[r2SCAN + spin-orbit coupling + Boltzmann transport with a constant mean free path] PdBe5 (space group F-43m), r2SCAN structure (remark: not checked against measurements): three-axis average of the transverse orbital MR at a field-mean free path product of 100 T nm = 0.96 %, three-axis average of the transverse orbital MR at a field-mean free path product of 1000 T nm = 66 %, orbital LMR at B × MFP = 100 T nm (mean of three axes) = 0.23 %, orbital LMR at B × MFP = 1000 T nm (mean of three axes) = 4.5 %